First-principles data

Within r2SCAN, a phosphorus interstitial in rock-salt InP is found to have a volume that one added P atom takes up of 31.8 Å³ and a change of the cell's net moment with one P atom added of 0.00 μB.